| Compound | Space group | System | Theory | Remark | Result | experiment |
|---|---|---|---|---|---|---|
| ScInS<sub>2</sub> | R3m, #160 | under biaxial strain of -2.4% in the (0001) plane | SG4 | - | strain energy E<sub>s</sub> 9.077 meV atom⁻¹; average of the two in-plane principal stresses (tension taken as positive) -2.878 GPa | - |
| La<sub>2</sub>PtCu | Amm2, #38 | -3.6% (100) biaxial strain, out-of-plane dimension fixed | DFT (r2SCAN) | - | minimum optical phonon frequency ω<sub>min</sub> at the Γ point (imaginary modes negative) 73.95 cm⁻¹ | - |
| Zr<sub>3</sub>WIn<sub>2</sub>C<sub>2</sub> | P3m1, #156 | - | DFT (r2SCAN) | doubtful | electron-phonon coupling parameter 0.288 | - |
| TaW<sub>7</sub> | P4/mmm, #123 | - | EAM (force field) | - | bulk modulus B 294 GPa | - |
| wurtzite magnesium telluride | P6<sub>3</sub>mc, #186 | +4.5% shear deformation between [11-20] and [0001] | M06-HF | - | calculated band gap E<sub>g</sub> 7.42 eV | unstrained MgTe (β, wurtzite, P63mc): band gap 3.49 eV (direct) |
| Sr<sub>2</sub>IrPdN<sub>2</sub> | Pmmm, #47 | - | r²SCAN+rVV10 | - | cell volume per atom 18.5 Å^3/atom | - |
| Ac<sub>2</sub>YTl<sub>3</sub>Te<sub>6</sub> | C2/m, #12 | under biaxial strain of +2% in the (010) plane | DFT (r2SCAN) | - | cell volume per atom 39.9 Å^3/atom | - |
| SnPtS2Se2 | C2/m | - | r²SCAN+rVV10 | - | hole effective mass (harmonic mean over directions) 0.405 m_e | - |
| ZrTiS<sub>4</sub>Br<sub>4</sub> | C2, #5 | - | vdW-DF-C09 | - | E<sub>f</sub> -1.49 eV/atom | - |
| MgMoN2 | P63/mmc | - | B3PW91 | - | calculated band gap E<sub>g</sub> 1.71 eV | - |
| V5RhAl2 | P-4m2 | - | r²SCAN+SOC | - | cell volume per atom 13.5 Å^3/atom | - |
| PbMnF<sub>6</sub> | R-3m, #166 | - | PBEsol+SOC | - | highest spin magnetic moment among all atomic sites 2.673 μ_B; highest atom-resolved orbital moment m<sub>L</sub> in absolute value 0.023 μ_B | - |
| Cu<sub>2</sub>AsTe | P-6m2, #187 | - | MACE-MPA-0 (machine-learned potential) | - | cell volume per atom 18.5 Å^3/atom | - |
| CsHSe<sub>3</sub> | P2<sub>1</sub>, #4 | - | hybrid DFT (HSE06) | - | E<sub>f</sub> -0.48 eV/atom | - |
| Sc2S3 | R-3 | at 1.5 GPa | DFT (PBEsol) | - | minimum optical phonon frequency ω<sub>min</sub> at the Γ point (imaginary modes negative) 123.8 cm⁻¹; average ε<sub>∞</sub> 8.429; long-wavelength index of refraction (isotropic average) 2.903; Δn (n<sub>e</sub> − n<sub>o</sub>) -0.127 | - |
| Heusler MnPd<sub>2</sub>In | - | pressurized to 2.5 GPa | DFT (LDA) | - | minimum optical phonon frequency ω<sub>min</sub> at the Γ point (imaginary modes negative) 130.5 cm⁻¹ | - |